Computed values

At the r2SCAN shifted to the HSE06 gap level, Nd₃NS₃ in No. 62 shows a long-wavelength refractive index of 2.55, an electronic contribution to the dielectric constant of 6.49, an index of refraction n for 589 nm light of 2.74, a static electronic birefringence of 0.016, a birefringence Δn at 589 nm of 0.013 and a direct-transition absorption onset at α = 1 × 10⁴ cm⁻¹ of 2.61 eV. At the r2SCAN+rVV10 level, K₃Rh₂Cl₉ in No. 194 shows a ⟨q_Bader⟩(K) of 0.88 e, a ⟨q_Bader⟩(Rh) of 0.98 e and a ⟨q_Bader⟩(Cl) of -0.51 e. At the r²SCAN level, MgPt3In2 in P2/m shows a width of the hyperbolic frequency range of 0.00 eV and a mean imaginary part of the interband dielectric function from 800 to 2500 nm of 33. At the r²SCAN level, HfFeRuSi in No. 216 shows a Pugh's ductility index (B/G) of 1.94, a longitudinal sound velocity of 5.98 km s⁻¹, a transverse sound velocity of 3.30 km s⁻¹, a mean sound velocity vm of 3.68 km s⁻¹, a Debye characteristic temperature of 459 K and an amorphous limit of the lattice thermal conductivity of 1.2 W/(m·K). At the r²SCAN level, ScZn₂ in No. 194 shows an abs. cross section per particle volume (small sphere in water, 400–700 nm) of 24 μm²/μm³ and an abs. cross section per particle volume (small sphere in water, 700–1350 nm) of 4.9 μm²/μm³. At the r2SCAN+rVV10 level, PbAc2Si2S8 in Cc shows a nearest-neighbour Si–S distance of 2.11 Å, a nearest-neighbour Pb–S distance of 2.84 Å and a nearest-neighbour Ac–S distance of 2.93 Å. According to r²SCAN, MgBeO₂ in No. 33 has a stiffness matrix element C44 of 104 GPa, a stiffness matrix element C55 of 79.7 GPa and a stiffness matrix element C66 of 90.3 GPa. At the r2SCAN+U level, Mn₂AmCmO₆ in No. 31 shows a net magnetic moment of 5 μB per formula unit, a saturation magnetisation μ_0M_s of 0.49 T and a spin polarization at EF of 17 %. At the r²SCAN level, KZn(BH₄)₃ in No. 146 shows a bulk elastic modulus of 8 GPa. At the r2SCAN+SOC level, Na₄H₃Cl in No. 166 shows a r2SCAN-calculated gap including spin-orbit effects of 4.47 eV. According to r²SCAN, Ti₂Ta₃Si₄ in No. 14 has an EFG Vzz (Ti) of 1.81 ×10²¹ V/m², an EFG asymmetry (Ti) of 0.26, a magnitude of e²qQ/h at the Ti site of 10.8 MHz and a highest Ti NQR frequency of 2.31 MHz. At the r²SCAN level, ZrPd₆Zn in No. 123 shows an interband ε2 at 0.5 eV of 26, an interband ε2 at 0.75 eV of 22, an interband ε2 at 1 eV of 29, an interband ε2 at 1.25 eV of 27, an interband ε2 at 1.5 eV of 24 and an interband ε2 at 2 eV of 34.